Calculated properties

clean CoSi2(111) surface with Si–Co–Si trilayer termination, surface Co atom (bonded to 7 Si, and to C of the adsorbate; 0.5 Å below the adsorbate-free surface's top heavy atom) beside reacted CF2 (split into CF (on Co and Si) and F (on Si)), coverage 0.91 per nm² / PBEsol ΔSCF on r2SCAN+rVV10 geometries (remark: its lab check passed, but had no case like this; other products may be lower) / Co 2p3/2 CLS relative to the substrate component: -0.21 eV